Calculated properties

| crystal | space group | system | theory | remark | result |
|---|---|---|---|---|---|
| Al,Gd-codoped polar orthorhombic (Pca2_1) HfO2 with Al on 3.12% and Gd on 3.12% of the cation sites and compensating vacancies on 1.56% of the O sites | - | zero pressure, single Hf30AlGdO63 SQS realization, uniform (no nucleation or domain walls) switching via Pbcm with through-plane O displacement past the cations | HSE06 on r²SCAN+rVV10 geometries | not checked against measurements | polarization reversal barrier 174.9 meV per formula unit |
| hydrogen-free silicon oxycarbide glass with 9 atomic percent carbon (simulated as Si42C10O64) | - | reaction Si-C + H2 → Si-H + H-C of one molecule with one Si-C bond, one representative site: d(Si–C) = 1.89 Å, attacked Si neighbors 2 O + 2 C, leaving C neighbors 4 Si, ∠Si–C–Si = 84°, 103°, 112° from this bond | PBE0-D3(BJ) on r²SCAN+rVV10 geometries | barely checked against measurements; the glass is a bond-switching model; other bonds change too; probably about 0.2 eV too low, to judge by coupled cluster on molecules | saddle-point energy (isolated molecule + pristine glass taken as zero) 3.02 eV; barrier to reaction from the molecule's energetically most favourable state beside the bond 2.81 eV |
| the aqueous cleavage of the Si-C bond of Si(OH)3-CH=CH2 (a cluster model of a low-k film, as made or after a plasma) by F⁻ | - | 3 further explicit waters, etchant at 1 mol/L, associative path | B3LYP-D4/C-PCM | this method missed its lab check | Gibbs free energy increase at 25 °C between the two points that define the ωB97M-V barrier 164.6 kJ mol⁻¹ |
| reaction CN* → C* + N* on Ru/Si-terminated CsCl-type RuSi(110) | - | - | harmonic transition-state theory on optB88-vdW//rev-vdW-DF2 | the same calculation in rev-vdW-DF2 missed its lab check on barriers | log10(kf/s⁻¹) at 200 °C -11.5; log10(kf/s⁻¹) at 300 °C -7.4; log10(kf/s⁻¹) at 400 °C -4.6; log₁₀(k_−1/s⁻¹), reverse step, per site with θ = 1 for each reacting adsorbate, T = 300 °C -3.3 |
| wurtzite zinc oxide | No. 186 | Cu_{Zn} center, charge +1, spin 1, about C1 symmetry, nucleus: Cu with 4 O at 1.88 to 1.91 Å, part of the defect and with the most spin | HSE06 | transition-metal guests' couplings missed their lab check; the orbital term is left out, and may be large | axial hyperfine parameter b of copper-63 (A∥ = a_iso + 2b) -41.2 MHz |
| amorphous HfO2 surface bearing 6.7 OH groups per nm² | - | reaction O-H* + HfCl4 → O-HfCl3* + HCl at a full inhibitor layer of 3-hexyne (bound by hexyne + H* → C6H11*; 2.5 per nm²), A = 1.19 nm² per cell | optB88-vdW//r²SCAN+rVV10 | not checked against measurements; includes a rearrangement of the surface; one patch of a glass that a learned potential made | transition-state energy referenced to the reactants at infinite separation -0.31 eV; activation barrier relative to the adsorbed state 1.09 eV; inhibitor-induced shift in transition-state energy (inhibited minus uninhibited surface, each at its best site) 1.18 eV; energy of the adsorbed products relative to the separated reactants -0.48 eV; overall reaction energy, separated reactants to separated products -0.27 eV |
| ordered Hf0.5Zr0.5O2 | No. 7 | V_{Zr} center, polar orthorhombic phase, Hf and Zr in alternate (001) planes, charge -3, spin 1/2, about C1 symmetry, nucleus: Hf with 7 O at 2.01 to 2.28 Å, 2.12 Å from the atom with the most spin | HSE06 | this charge is never the stable one; the isotropic part lacks core polarization | isotropic component of the ¹⁷⁷Hf hyperfine tensor -22.7 MHz; ¹⁷⁷Hf dipolar HFC A_dip (A∥ = A_iso + 2A_dip) -0.69 MHz |
| gaseous SnH(OH)2 | - | name: hydridodihydroxotin | ωB97X-D3(BJ) | - | net Hirshfeld charge on the Sn atom 0.52 e; charge from Hirshfeld population analysis on the lone H bound to the central Sn -0.06 e; lowest Hirshfeld group charge among the hydroxyl ligands -0.24 e; most positive Hirshfeld partial charge on a single hydroxide ligand -0.22 e; unpaired spin population on tin from Hirshfeld analysis 0.64; Hirshfeld spin population on the terminal H atom bonded to the central Sn 0.16 |
| slab model of the monoclinic ZrO2 (001) surface (P21/c, free-standing, 6 cation layers) | - | biaxially strained by +3%, no adsorbates | r²SCAN on r²SCAN+rVV10 geometries | not checked against measurements | surface energy γ (mean of both faces, relative to the equally strained crystal) 1.59 J m⁻²; E − E_bulk(monoclinic P21/c, unstrained) 540.1 meV per cation; relative energy of the identically strained bulk counterpart (unstrained monoclinic P21/c bulk taken as zero) 68.0 meV per cation; magnitude of the vacuum-level offset between the two faces 0.00 eV |
| reaction Ru(CH2CHCHCH2)(PhEt)* → Ru(CH2CHCHCH)(PhEt)* + H* on Ru(0001) precovered with 3.8 NH per nm² | - | 1.59 nm² cell, PhEt: ethylbenzene | harmonic transition-state theory on rev-vdW-DF2 | this method missed its lab check on clean surfaces' barriers; may be too fast, as any rise to the separated fragments isn't counted | log10(kf/s⁻¹) at 200 °C 10.6; log10(kf/s⁻¹) at 300 °C 10.9; log10(kf/s⁻¹) at 400 °C 11.2; log10 of the reactive sticking coefficient at 300 °C, neglecting site blocking by the layer 0.0 |
| complex formation in aqueous solution according to [Cu(H2O)4]⁺ + C6H5N3 ⇄ [Cu(C6H5N3)(H2O)2]⁺ + 2 H2O | - | ligand, in any protonation state: benzotriazole | r²SCAN-D4/SMD//B3LYP-D4 with 12 explicit outer waters | the same calculation in ωB97M-V/SMD missed its lab check; the method's mean absolute error on like measurements is 1.9 log units | log stability constant (log₁₀ K) at 25 °C 5.9 |
| TiN (titanium nitride) | No. 225 | suspended (100)-oriented film, 0.64 nm in thickness,, 3 ML, T = 300 K, I ∥ [011], atomic-sphere projection | r2SCAN | - | proportion of the total ballistic conductance G_bal on the Ti and N atoms of plane 1 from the top 30.3 %; proportion of the total ballistic conductance G_bal on the Ti and N atoms of plane 2 from the top 39.3 % |